* Sc₂Fe₃Co in R-3m, #166: r2SCAN meta-GGA perceptual lightness L* 80, CIE a* 2, colour coordinate b* 6, CIE 1976 a,b chroma 6
* LiTlMnBr₆ in P312, #149: r²SCAN+U+rVV10 shifted to the HSE06 gap refractive index for 589 nm light polarised normal to the c axis 2.53, refractive index for 589 nm light polarised parallel to the c-axis 2.23
* Zr₄C₂PS in P-6m2, #187: r2SCAN meta-GGA ħω_p 3.70 eV, r.m.s. Fermi speed 4.69 ×10⁵ m/s, resistivity–mean free path product (ρλ) 17.9 ×10⁻¹⁶ Ω m², lowest plasma frequency ω_p 2.08 eV, largest principal plasma frequency 4.28 eV, ρ_0λ along the best axis 13.7 ×10⁻¹⁶ Ω m²
* vanadium oxytrifluoride in Pca2₁, #29: r²SCAN+rVV10 electron mass parallel to the a-axis 4.4 m₀
* Y₂Te in C2/m, #12: r²SCAN+rVV10 orbital-resolved DOS at E_F for Y 4d (eV⁻¹ per Y atom) 0.77, orbital-resolved DOS at E_F for Te 5s (eV⁻¹ per Te atom) 0.012, orbital-resolved DOS at E_F for Te 5p (eV⁻¹ per Te atom) 0.086
* LaFe₂Co₂B in Cmm2, #35: r2SCAN meta-GGA net magnetic moment μ 0.00 Bohr magnetons per atom
* Sr₂Pt₇AlP₃ in I-4m2, #119: r2SCAN meta-GGA electronic density of states at the Fermi level N(E_F) 0.33 per eV per atom
* Mn₂AtBr₃ in P-3m1, #164: r²SCAN+U+rVV10 T_CW 4.1 K
* RhI2Br in C2/m: r²SCAN+rVV10 shifted to the HSE06 gap calculated onset–gap separation (E_onset − E_gap) 0.44 eV, direct absorption onset at α = 10 μm⁻¹ 2.51 eV, absorption coefficient at 589 nm from direct transitions 0.00 per μm, theoretical maximum power conversion efficiency of a 0.5 μm thick solar cell from direct absorption 13.8 %
* Hf₄RhCu in P4/mmm, #123: r2SCAN meta-GGA E_f -0.39 eV/atom
* La₆Ag₃Al in P2₁/m, #11: r2SCAN meta-GGA d_NN(La–Ag) 3.01 Å, d_NN(La–Al) 3.18 Å, minimum La–La interatomic distance 3.25 Å
* Zr₄RuBi₂ in I4/mcm, #140: r2SCAN meta-GGA net magnetic moment μ 0.13 Bohr magnetons per atom
* SrPdPtGa₅ in Imm2, #44: r2SCAN meta-GGA stiffness coefficient c11 127 GPa, stiffness coefficient c12 63.5 GPa, stiffness coefficient c13 39.0 GPa, stiffness coefficient c22 134 GPa, stiffness coefficient c23 63.4 GPa, stiffness coefficient c33 148 GPa
* SrCaMnTe₃ in Cmcm, #63: r²SCAN+rVV10 mean Bader atomic volume of strontium 21.2 Å³, mean Bader atomic volume of calcium 14.4 Å³, mean Bader atomic volume of manganese 16.0 Å³, mean Bader atomic volume of tellurium 46.4 Å³
* SrBi₂F₈ in C2/m, #12: r2SCAN meta-GGA E_above_hull 29 meV atom⁻¹, cohesive energy 4.25 eV/atom, density 6.93 g cm⁻³, spin-orbit-corrected formation energy per atom -2.924 eV/atom
* Ba₂In₄Ga₃Ge in P-4m2, #115: r2SCAN meta-GGA width of the photon-energy range with hyperbolic dispersion 0.00 eV, ⟨ε_2^inter⟩ (800–2500 nm) 30
* C₆H₈MnO₄ in C2/c, #15: r²SCAN+rVV10 stiffness coefficient c11 45.8 GPa, stiffness coefficient c12 33.4 GPa, stiffness coefficient c13 24.8 GPa, stiffness coefficient c22 36.0 GPa, stiffness coefficient c23 16.4 GPa, stiffness coefficient c33 56.7 GPa
* Ba6Ru3O12Cl2 in P-3m1: r2SCAN meta-GGA occupation n_3p per Cl atom 5.8, occupied Cl 3p band centre relative to the VBM -3.65 eV
* C₁₄H₁₃BrF₄N₂O in P-1, #2: r²SCAN+rVV10 mean Bader atomic volume of carbon 8.7 Å³, mean Bader atomic volume of hydrogen 6.0 Å³, mean Bader atomic volume of oxygen 16.7 Å³, mean Bader atomic volume of nitrogen 14.2 Å³, mean Bader atomic volume of bromine 33.8 Å³, mean Bader atomic volume of fluorine 15.1 Å³
* LiYbGaF6 in P-31c: r2SCAN meta-GGA occupation n_5d per Yb atom 0.6, band center ε_5d − E_F of occupied Yb states -9.10 eV, occupation n_4f per Yb atom 13.9, band center ε_4f − E_F of occupied Yb states -0.05 eV, occupation n_4s per Ga atom 0.4, band center ε_4s − E_F of occupied Ga states -11.97 eV
* C₁₅H₁₂Cl₂N₂O₃ in Cc, #9: r²SCAN+rVV10 shifted to the HSE06 gap direct absorption onset at α = 1 μm⁻¹ 3.29 eV, calculated onset–gap separation (E_onset − E_gap) 0.01 eV, direct absorption onset at α = 10 μm⁻¹ 3.31 eV, absorption coefficient at 589 nm from direct transitions 0.00 per μm, theoretical maximum power conversion efficiency of a 0.5 μm thick solar cell from direct absorption 2.3 %
* Pt₂ZnGa₃ in Pmc2₁, #26: r2SCAN meta-GGA occupation n_4p per Ga atom 2.3, band center ε_4p − E_F of occupied Ga states -4.67 eV
* Sr5AuZn4 in P4/mmm: r2SCAN meta-GGA average volume per atom 28.9 Å^3/atom
* Hf2Ru3Ga in P4/mmm: r2SCAN meta-GGA volume-normalised absorption cross-section of a small spherical particle in water over 400–700 nm 8.8 μm²/μm³, volume-normalised absorption cross-section of a small spherical particle in water over 700–1350 nm 5.7 μm²/μm³
* Ba₂Al₃O₆F in P-1, #2: r2SCAN meta-GGA B/G 1.86, longitudinal sound velocity v_L 5.75 km s⁻¹, shear wave velocity 3.22 km s⁻¹, mean acoustic wave velocity 3.59 km s⁻¹, Debye temperature 430 K, glass limit of κ_lat 1.1 W m⁻¹ K⁻¹
* Sc₃NiRu₂ in Cmmm, #65: r2SCAN meta-GGA E_f -0.59 eV/atom
* Ca₂Ag₃Sn in Fmmm, #69: r2SCAN meta-GGA wavelength of the dip in reflectivity 540 nm, reflectance at the dip 57 %
* Na₂Th(PO₄)₂ in C2/c, #15: r2SCAN meta-GGA calculated band gap 5.62 eV
* Ca3Mg2Cu2As4 in P-3m1: r2SCAN meta-GGA m_e* 0.50 m₀
* PdC₁₀N₂H₁₀Cl₆ in P-1, #2: r²SCAN+rVV10 shifted to the HSE06 gap direct absorption onset at α = 1 μm⁻¹ 3.61 eV, calculated onset–gap separation (E_onset − E_gap) 0.18 eV, direct absorption onset at α = 10 μm⁻¹ 3.97 eV, absorption coefficient at 589 nm from direct transitions 0.00 per μm, theoretical maximum power conversion efficiency of a 0.5 μm thick solar cell from direct absorption 0.7 %
* W₃MoTe₂Se₆ in P-6m2, #187: r²SCAN+rVV10 stiffness coefficient c11 184 GPa, stiffness coefficient c12 39.6 GPa, stiffness coefficient c13 11.1 GPa, stiffness coefficient c33 47.6 GPa, stiffness coefficient c44 16.4 GPa
* Ba2GeTe3 in C2/c: r²SCAN+rVV10 effective electron mass at 11° to the ab-plane normal 0.39 m₀, electron m* (∥ b) 0.61 m₀, effective electron mass at 11° to the a direction 0.86 m₀